Simulation summary

In2SbAs [P212121] by r2SCAN+rVV10 -> formation energy from the elements -0.20 eV atom⁻¹
MgPtTe [F-43m] by r2SCAN+rVV10 -> incompressibility 102 GPa
Hf2Y3RbO9 [P21/m, No. 11] by DFT-PBEsol -> atomic volume 13.9 A^3/atom
BeCuRbTe2 [Cmme, No. 67] by r2SCAN+rVV10 -> atomic volume 25.9 A^3/atom
H6O13N4 [P21, No. 4] by r2SCAN+rVV10 -> elastic shear modulus 6 GPa, elastic modulus (E) 17 GPa
GaMo7Si15AsO48 [P1] by r2SCAN+U -> elastic shear modulus 67 GPa, elastic modulus (E) 168 GPa
AgK2SbS3 [P213, No. 198] by r2SCAN+rVV10 -> formation energy from the elements -0.85 eV atom⁻¹
Li11N4H [P63mc, No. 186], (21-30) surface by DFT-r2SCAN -> surface formation energy 0.66 J m-2
Cu2ZnGeO4 [P2/c] by DFT-r2SCAN -> formation energy from the elements -1.28 eV atom⁻¹
GaNiCe [P-62m, No. 189] by DFT-r2SCAN -> elastic shear modulus 42 GPa, elastic modulus (E) 110 GPa
AlTcGe [C2/c, No. 15] by DFT-r2SCAN -> atomic volume 14.2 A^3/atom
Zn2MgN2 [P-3m1, No. 164] by DFT-HSE06 -> calculated band gap E_g 1.46 eV
Al12Ti [I4/m, No. 87] by DFT-r2SCAN -> elastic shear modulus 46 GPa, elastic modulus (E) 119 GPa
BiRbF4 [R-3m, No. 166], element: F, temperature: 800, vacancies: 0 by PET-MAD corrected by r2SCAN+U, by classical dynamics -> log₁₀ F tracer diffusivity (or upper bound) in the defect-free crystal at 800 K from MD with a DFT-corrected potential -5.06 cm²/s, log σ_ion (or upper bound) for F in the ideal lattice at T = 800 K 0.02 log₁₀ of S/cm, activation energy for F diffusion in the perfect crystal from MD with a DFT-corrected potential 0.20 eV
TiNaS4 [C2/c, No. 15] by r2SCAN+rVV10 -> formation energy from the elements -1.01 eV atom⁻¹
HfTi2O6 [C2/m] by r2SCAN+rVV10 -> formation energy from the elements -3.48 eV atom⁻¹
Co2MnNb [P4/mmm, No. 123] by DFT-r2SCAN -> atomic volume 13.3 A^3/atom
InZnGeN3 [P21, No. 4] by DFT-r2SCAN -> incompressibility 165 GPa
Pd4Li [I4/m, No. 87], (231) surface by DFT-r2SCAN -> surface formation energy 1.48 J m-2
SnSbSe2S2 [P-3m1, No. 164], (0001) surface by r2SCAN+rVV10 -> vacuum work function 5.32 eV
V8TaSn2GdO28 [P-1, No. 2] by DFT-r2SCAN (remark: the magnetic order is undecided) -> net spin moment 0.17 Bohr magnetons per atom
Ga2Sc6N [Fm-3m, No. 225] by DFT-r2SCAN (remark: the magnetic order is undecided) -> largest atomic magnetic moment 0.08 Bohr magnetons, J_s 0.08 T, absolute DOS spin polarization at E_F 4 %, energy advantage of parallel spin alignment over the best alternative arrangement 1 meV per magnetic atom
Al2Ni6O9 [R-3, No. 148] by DFT-HSE06 -> atomic volume 9.2 A^3/atom
CdS2 [Pbca, No. 61], (011) surface by r2SCAN+rVV10 -> surface formation energy 0.59 J m-2